Simulation summary

Q: What does r2SCAN+rVV10 give for Cu(100) with adsorbed CH4 and no other surface species or termination layer (non-dissociative adsorption, θ = 0.99 nm⁻²)?
A: The nearest nonbonded approach of adsorbate H to surface Cu is 2.70 Å and the largest change in C–H bond distance upon adsorption is 0.004 Å.